L12 Ni3Pd [Pm-3m, no. 221]; HISS; volume 13.0 Å³ per atom
C3 Y2 Zr1 [C2/m, no. 12]; DFT-PBEsol; volume 14.7 Å³ per atom